Simulation summary

## hexagonal Zr (zirconium) in P6_3/mmc, one nitrogen atom captured by a single vacancy, N in 5-fold Zr coordination
r2SCAN meta-GGA results
shortest nitrogen-zirconium distance: 2.19 angstrom
separation between N and the nearest non-vacant Zr site of the ideal lattice: 2.17 angstrom
N displacement from the center of the nearest Zr vacancy: 2.4 angstrom

## Si(100)-(2×1), with one F on each dimer atom, etch step (*Si)2(*SiF)SiF + HF(g) → (*Si)2SiF2 + *SiHF (HF breaking the Si-Si dimer bond; biaxially strained by +2%), 1.23 nm² cell
r2SCAN+rVV10 results
zero-point energy correction to the barrier relative to the adsorbed reactant: -0.07 eV
ΔZPE (separated reactants → TS): -0.01 eV
ZPE correction to the reactant adsorption energy: 0.06 eV
ΔE_ZPE for forming the product from the separated reactants: 0.04 eV

## Ru–(cyclic C(CHCH3)CHCHCHCHCH) fragment on the Ru(10-11) surface
r2SCAN+rVV10//rev-vdW-DF2 results
remark: the same calculation in rev-vdW-DF2 missed its lab check
reaction energy of formation from solid ruthenium, gaseous CH4 and gaseous H2: 6.45 eV

## one N atom replacing one O atom in a-InGaZnO4 cooled at a rate of 270 K ps⁻¹, nearest neighbors of the original O atom: Ga (1.87 Å), Zn (2.03 Å), Zn (2.05 Å), In (2.26 Å)
HISS results
remark: a learned potential made the glass; not checked against measurements, and a related check on crystals missed; one site in one model
reaction energy E_r for occupying the vacant O site from ½N2 (charge state going from 0 to -1, electron chemical potential at the CBM, negative if downhill): -0.93 eV
reaction energy E_r for occupying the vacant O site from ½N2 (charge state going from +2 to -1, electron chemical potential at the CBM, negative if downhill): -1.19 eV

## hydroxylated m-ZrO2(-111) surface (4.5 bridging OH/nm²), tricarbonyl(trimethylenemethane)ruthenium adsorbed on a full inhibitor layer of bis(dimethylamino)dimethylsilane (bound by SiMe2(NMe2)2 + H* → SiC4H12N* + C2H7N; 2.3 per nm²), 1.33 nm² supercell
HSE06-D3(BJ)//r2SCAN+rVV10 results
remark: not checked against measurements; the reference layer relaxed to a lower form
molecular adsorption energy (negative if bound): -0.42 eV

## SiH3CH3 adsorbed on Si-terminated IrSi(011) (axes b < a < c)
rev-vdW-DF2 results
length of the C–H bond in the adsorbed state: 1.10 angstrom
length of the C–Si bond in the adsorbed state: 1.86 angstrom
longest Si-H bond length in the adsorbate: 1.54 angstrom

## OH-containing amorphous SiO2 (OH/Si molar ratio 1/6, cell composition Si36O75H6), reaction Si-OH + HCl → Si-Cl + H2O of one molecule with one Si-OH bond, mean value for 3 representative bonds
PBE0-D3(BJ) on r2SCAN+rVV10 geometries results
remark: barely checked against measurements; the glass is a bond-switching model; probably about 0.2 eV too low, to judge by coupled cluster on molecules
transition-state energy relative to the gas-phase molecule and pristine glass: 0.98 eV
E_act with respect to the molecule's most favorable state next to the bond: 1.30 eV

## cubic rhenium trioxide in Pm-3m
RPBE + Boltzmann transport with electron-phonon scattering results
remark: the same calculation in r2SCAN missed its lab check
phonon contribution to the electrical resistivity at 295 K: 6.16 μΩ-cm
λ_mfp at 295 K, from ρλ/ρ_e-ph: 21.5 nm

## H diffusing outward at the Mo(110) surface, H at 1.8 at./nm², from its strongest binding site 2.15 to 4.3 Å under the surface to its strongest up to 2.15 Å under it, uncorrected for tunneling
rev-vdW-DF2 + harmonic transition-state theory results
log₁₀ rate constant (s⁻¹) at 200 °C: 9.6
log₁₀ rate constant (s⁻¹) at 300 °C: 10.3
log₁₀ rate constant (s⁻¹) at 400 °C: 10.7

## hexagonal HfOsGe in P-62m, after r2SCAN structural relaxation
PBEsol + Boltzmann transport with a constant mean free path results
remark: the same calculation in r2SCAN missed its lab check; so anisotropic that a polycrystal's value can lie far from the mean
apparent carrier conc. n_Hall at 295 K (from magnitude of avg. R_H): 0.772 ×10²² cm⁻³
μ_H/λ at 295 K (mean free path λ in nm): 5.09 cm²/Vs

## substitutional Hf at the Ni site 3.8 Å below the Si-terminated NiSi2(111) surface
rev-vdW-DF2 results
remark: a whole plane shifted sideways, so it may depend on the slab's size; metastable, as a structure with a displaced host atom lies lower
vertical offset of Hf above the highest atoms of the clean substrate: -3.32 angstrom
shift of Hf from its lattice site: 0.49 angstrom
distance from the hafnium atom to its nearest silicon neighbor: 2.54 angstrom
AIM atomic charge q_Hf: 1.17 e
maximum host-atom displacement Δr_max: 0.88 angstrom

## amorphous HfO2 surface bearing 6.7 OH groups per nm², AsH3 adsorbed, 1.19 nm² supercell
HSE06-D3(BJ)//r2SCAN+rVV10 results
remark: not checked against measurements; one patch of a glass that a learned potential made
molecular adsorption energy (negative if bound): -0.68 eV

## one Na atom on free-standing monolayer 1H-MoSe2 with O in place of one Se of the upper face
HSE06+rVV10 on r2SCAN+rVV10 geometries results
remark: not checked against measurements
crossing barrier from the upper face to the lower face, with the landed adatom as initial state: 5.14 eV
energy barrier for penetration through the sheet from below, measured from the landing site: 4.67 eV

## wurtzite AlN with 4.17% Cr on the cation sublattice, 0 GPa, Al46Cr2N48 quasirandom supercell, single configuration
r2SCAN+rVV10 results
remark: not checked against measurements
lattice parameter a: 3.115 angstrom
c-axis length: 4.964 angstrom

## cubic Ag (silver) in Fm-3m, In-Pt complex formed by replacing two Ag atoms with one In and one Pt, supercell of 108 sites, pair distance 2.78 Å, ideal sites 2.90 Å apart, 4 shared host neighbours
RPBE on rescaled r2SCAN geometries results
remark: the same calculation in r2SCAN missed its lab check on indium's pairs in Cu and Ag
binding energy of the complex (positive if association is favoured): 0.106 eV

## an interstitial O at the 180° domain wall on (010) in polar orthorhombic (Pca21) Hf0.5Zr0.5O2, with the tetragonal pattern kept and the polar layers in register, cations ordered in planes that alternate along c, charge -2, defect at (0, 0, 0.5) of the non-polar parent's cell, one defect per 53 Å² of wall, wall moving with oxygen staying in its cation tetrahedron
LDA on r2SCAN+rVV10 geometries results
remark: not checked against measurements
DW migration barrier, defect-free, same wall area: 0.080 eV